Calculated properties

AlBN<sub>2</sub>, two-dimensional crystal
functional: rVV10
ionisation energy: 5.31 eV